First-principles data

With LDA, we obtain for AlGe2TaO6 (space group Fm-3m) (at 5 GPa) a m_e* of 0.27 m0.
Calculations on B-diniobium pentoxide (+2% uniaxial strain along [010]) with PBEsol yield a m_e* of 1.17 m0. As measured, Nb2O5 (α) has an electron mass of 4 m_e (oxygen-deficient, n-type, Seebeck effect).
With revPBE+D3, we obtain for t-elemental selenium (-1.5% uniaxial strain along [11-20]) a m_e* of 0.12 m0.
With PBE, we obtain for Ga1 In1 O3 (space group P6_3/mmc) (+0.8% biaxial strain in the (0001) plane) a m_e* of 0.17 m0.
Calculations on Cd1 Mg2 S6 Zn3 (space group P3m1) with mBJ yield a m_e* of 0.34 m0.
With optB88-vdW, we obtain for S1 Se3 W2 (space group Cm) (+1.5% biaxial strain in the (100) plane) a m_e* of 0.51 m0.
Calculations on HfZrO4 (hafnium zirconate) (space group Pc) with PBE (remark: doubtful: differences from other cells or methods may come from unequal k-meshes, smearings or other settings) yield a m_e* of 1.93 m0.
Calculations on C8 Si7 Sn1 (space group Pm) (+6.75% shear strain between [010] and [001]) with PBE yield a m_e* of 0.36 m0.
With MS2, we obtain for CSiO4 (space group P321) a m_e* of 0.60 m0.
Calculations on B3 N2 P1 (space group Cm) (+2.4% uniaxial strain along [010]) with GFN1-xTB (tight binding) (remark: doubtful) yield a m_e* of 1.73 m0.
Calculations on a freestanding sheet of O2 Pb1 Sn1 with WC yield a m_e* of 0.80 m0.
With r²SCAN, we obtain for Ge2As2S2Te3 (space group Cm) (remark: doubtful: the gap is so narrow that the bands may be inverted) a m_e* of 0.12 m0.
Calculations on AlInC3N6 (space group R3c) (on the lattice of InGaC3N6) with r²SCAN yield a m_e* of 0.90 m0.
Calculations on BaCaHf2O6 (space group P4/mmm) with PBE yield a m_e* of 0.48 m0.
With PBEsol, we obtain for Hf1 S8 Zr3 (space group I-42m) a m_e* of 0.22 m0.
With LDA, we obtain for cubic CsPbBr3 (space group Pm-3m) (at 4.5 GPa) a m_e* of 0.14 m0.